DFT results

An atomically thin sheet of TiSn2S2Se4 in C2/m (layer count 1) was studied in HSE06+D3, where its EA equals 5.47 eV.
Within DFT-HSE06, In substituting for Hg in HgZn3S3Te in Cm (1 in 4) is found to have a theoretical E_LUMO − E_HOMO of 0.000 eV.
a Cu2ZrS3(001) slab in C2/m (film thickness 19.2 Å) was studied in DFT-HSE06, where its EA equals 3.87 eV.
Within DFT-PBEsol, Ca3EuBi2Sb4 in Cm is found to have a mass per unit volume of 6.608 g/cm3, a mean nearest-neighbour (NN) spacing of 3.181 Å, a length of lattice vector a of 9.850 Å, a unit cell dimension b of 7.678 Å, a length of lattice vector c of 8.724 Å and a conventional unit cell angle β of 116.3 degrees.
Within DFT-r2SCAN, a TaW2MoP4(11-20) slab in P-6m2 (film thickness 4.8 Å) is found to have a mean nearest-neighbour (NN) spacing of 2.423 Å, a z_max − z_min of the slab's atomic positions of 3.730 Å and a minimum interatomic distance of 2.333 Å.
A Br atom occupying a Se lattice site (Br_Se) (site 2 of 3) in Zn6S2Se3Te in Cm (1 in every 9 substituted) was studied in DFT-HSE06 (remark: doubtful: it includes the strain energy of another functional's geometry), where its substitution energy equals 2.02 eV.
Zn substituting for Al (site 2 of 4) in Al7P2As5 in I-4m2 (1 in 14) was studied in DFT-r2SCAN, where its substitution energy equals 1.56 eV.
Within MEAM (force field), a MnCo2(001) slab in Cmcm (film thickness 9.7 Å) is found to have a surface energy per unit area of 1.72 J m⁻².
Hf2Ni2AlSb in I-42d was studied in DFT-PBEsol, where its E_f equals -0.67 eV atom⁻¹.
PtCoNi2Si2 in P4mm was studied in DFT (LDA), where its density of states within about 0.4 eV of the Fermi energy equals 0.633 states/eV per atom.
Within HISS, neutral interstitial O (O_i) in WMo2VS8 in P-6m2 (36-atom simulation cell) is found to have a total spin moment per cell of 3.073 Bohr magnetons and a maximum site-projected spin moment of 1.157 Bohr magnetons.
Li substituting for Ga (4-fold site) in Sr2Pt4Ga3Bi in C222 (1 in 9) was studied in DFT-HSE06 (remark: doubtful: it relaxed to a cell whose proportions differ from the given one's by over 8%), where its substitution energy equals -0.55 eV.
Within DFT-r2SCAN, a Rb atom occupying a Ba lattice site (Rb_Ba) (site 2 of 2) in 9R-BaRuO3 (1 in every 6 substituted) is found to have a length of lattice vector a of 5.768 Å, a length of lattice vector c of 21.48 Å, an average nearest-neighbor distance at the 12-coordinate dopant site of 2.956 Å and a lattice volume change on a per-atom basis of 0.224 %.
La4RuCu3 in Pmm2 was studied in PET-OMAD-S (machine-learned potential) (remark: doubtful: it relaxed to a cell whose proportions differ from the given one's by over 8%), where its bulk modulus B equals 59 GPa.
A neutral C interstitial in Y5C in R-3m (24-atom cell) was studied in DFT-HSE06, where its density of states within about 0.4 eV of the Fermi energy equals 0.889 states/eV per atom.
The (110) surface of Rb3RhH6 in Fm-3m (9.1 Å film) was studied in PET-OMat-S+D3(BJ) (machine-learned potential), where its surface energy per unit area equals 0.45 J m⁻².
Within TASK, neutral interstitial Cu (Cu_i) in SrCuNiF6 in C2 (27-atom simulation cell) is found to have a total spin moment per cell of 8 Bohr magnetons and a maximum site-projected spin moment of 1.785 Bohr magnetons.
Within DFT-PBEsol, an InSn2Te4(110) slab in I-42d (film thickness 7.4 Å) is found to have a density of states within about 0.2 eV of the Fermi energy of 0.395 states/eV per atom.
Mg substituting for Na in NaGaO2 in I-42d (1 in 8) was studied in DFT (LDA) (remark: doubtful: it includes the strain energy of another functional's geometry), where its substitution energy equals 0.17 eV.
Cr2GaC in R-3m was studied in DFT-PBEsol, where its polycrystalline shear wave velocity equals 3.285 km s⁻¹ and its Debye temperature from elastic constants equals 493.1 K.
Within DFT-PBEsol, a neutral Ag-on-Au antisite in Au2AgZn in P4/mmm (32-atom cell) is found to have a density of states within about 0.4 eV of the Fermi energy of 0.259 states/eV per atom.
A neutral O vacancy (next to 2 Li, 1 Nb and 1 Ta) in Li2TaNbO6 in Pmm2 (40-atom cell) was studied in DFT-r2SCAN (remark: doubtful: the moment doesn't fit the electron count, so bands are partly filled on this k-mesh), where its total spin moment per cell equals 1.778 Bohr magnetons and its maximum site-projected spin moment equals 0.306 Bohr magnetons.
Within BEEF-vdW, a Co atom occupying a Te lattice site (Co_Te) (site 2 of 5) in Ga7Te10 in R32 (1 in every 20 substituted) is found to have a total spin moment per cell of 0.997 Bohr magnetons and a maximum site-projected spin moment of 0.988 Bohr magnetons.
A Sc atom occupying a Ti lattice site (Sc_Ti) in TiMoGe4 in C2/m (1 in every 6 substituted) was studied in DFT-HSE06, where its substitution energy equals 0.30 eV.